Computed values

r2SCAN gives model 2 of the a-SiO₂/a-InGaZnO₄ interface with a nearby O vacancy and added F (0.4 Å into the amorphous SiO2 from interface 1) (remark: one site in one model; includes a wider rearrangement of the stack; not checked against measurements) a ΔE of the passivation reaction with F₂ molecules as reference, EF = midgap of a-InGaZnO₄ (ΔE < 0 exothermic) of -5.92 eV and a reaction energy of passivation by HF with release of 1/2 H₂, Fermi level at midgap of amorphous InGaZnO₄ (negative = exothermic) of -3.10 eV.